## gadolinium pyrosilicate (Pnma, orthorhombic)
r2SCAN results
ΔHf: -3.45 eV per atom

## CoSn₃Br₃ (P2₁/m, monoclinic)
r2SCAN+rVV10 results
ΔHf: -0.27 eV per atom

## CaPb₂S₃ (Immm, orthorhombic)
r2SCAN+rVV10 results
ΔHf: -1.26 eV per atom

## ScZrTe2 (P-3m1)
r2SCAN results
ΔHf: -1.10 eV per atom

## Li₂PdSn (F4̄3m, cubic)
r2SCAN+rVV10 results
ΔHf: -0.58 eV per atom

## HfSnO4 (P2/m)
r2SCAN results
ΔHf: -2.81 eV per atom

## W₄Re (I4/m, tetragonal)
r2SCAN results
ΔHf: 0.02 eV per atom

## lanthanum diselenide (P2₁/c, monoclinic)
r2SCAN results
ΔHf: -2.02 eV per atom

## HgMnTe₂ (P4̄m2, tetragonal)
r2SCAN+rVV10 results
ΔHf: -0.35 eV per atom

## CuSbTe (P-3m1)
r2SCAN results
ΔHf: -0.05 eV per atom

## PbSc23Se24S24 (P1)
r2SCAN results
ΔHf: -1.63 eV per atom

## La₅Si₄ (Pnma, orthorhombic)
r2SCAN results
ΔHf: -0.76 eV per atom